Calculations on a near-interfacial C_i defect in the SiO2-on-4H-SiC(1-100) structure (a-SiO2, 1.0 Å from interface 1, bonding 1 C + 1 O (charge +2) / 1 O (charge -2)) with DFT-r2SCAN (remark: one site in one model; shallow levels aren't counted; includes a wider rearrangement of the stack; its rebonding leaves an atom further out short of a bond) yield a stable charge state in the p-type limit (E_F at the top of the 4H-SiC valence band) of 1 e and a thermodynamically stable charge state with the Fermi level at the 4H-SiC CBM of -1 e.